Calculated properties

We ran HSE on FeRuZn6 (Cmcm) (remark: not the ground state; doubtful: it includes the strain energy of another functional's geometry) and found that its mixing enthalpy with respect to I4/mmm RuZn3 and I4/mmm FeZn3 is -51.57 meV atom⁻¹.
We ran r²SCAN on intermetallic Fe3RuZn12 (Amm2) (remark: not the ground state; doubtful) and found that its mixing enthalpy with respect to I4/mmm RuZn3 and I4/mmm FeZn3 is -10.24 meV atom⁻¹.
When intermetallic FeRu3Zn12 (Amm2) is calculated with HSE (remark: doubtful: it includes the strain energy of another functional's geometry), the mixing enthalpy with respect to I4/mmm RuZn3 and I4/mmm FeZn3 is -43.49 meV atom⁻¹.